Calculated properties

r²SCAN+rVV10 gives the band of the antisymmetric C-H stretch of CH2 bonded to C and N (one mode per cell) at the reacting site after the step O-H* + Hf(NEt2)4 → O-Hf(NEt2)3* + HNEt2 on hydroxylated α-cristobalite SiO₂(101) (single silanols, 4.9 OH/nm²) (cell covering 1.6 square nanometres) (remark: not checked against measurements; the product may have lower forms) an infrared intensity I⊥ (per cell, field perpendicular to the surface plane) of 0.0 km/mol.